Calculated properties

NiPtSe4 (P1); PBEsol; DOS near EF (about ±0.4 eV) 0.410 states/eV per atom
FeCoPdNi (P4mm); PBEsol; lattice constant a 2.557 angstrom; c lattice constant 7.219 angstrom; D_calc 9.844 g/cm^3; avg. NN distance rNN 2.491 angstrom; separation of the closest pair of atoms 2.459 angstrom
monoclinic Ta6FeRu (C2/m); r²SCAN; lattice constant a 9.012 angstrom; b lattice parameter 6.434 angstrom; c lattice constant 9.029 angstrom; D_calc 15.77 g/cm^3; avg. NN distance rNN 2.737 angstrom; conventional unit cell angle β 90.03 deg
Ni3PdCu2Sn2 (Pn-3m); r²SCAN; D_calc 9.804 g/cm^3; avg. NN distance rNN 2.611 angstrom; lattice constant a 6.029 angstrom; mean Ni–neighbor distance (8 nearest neighbors) 2.611 angstrom; mean Pd–neighbor distance (8 nearest neighbors) 2.611 angstrom
trigonal Zr6CO2 (P-31m); PBEsol (remark: without LO-TO splitting); highest optical phonon frequency at Γ 553 cm-1
carborundum (SiC), P replacing Si (P_Si) in a sheet, dopant: P, 4.17%; PBEsol; ionization potential 3.22 eV
tetragonal ordered ScSe0.8S0.2 (I4/m), Te replacing Se (Te_Se), substitution level 1/12; HSE06; DOS near EF (about ±0.4 eV) 0.325 states/eV per atom
rhombohedral Co3Ni(11-20) surface (R-3m), film thickness 4.9 Å; HSE03; calculated band-gap energy 0.00 eV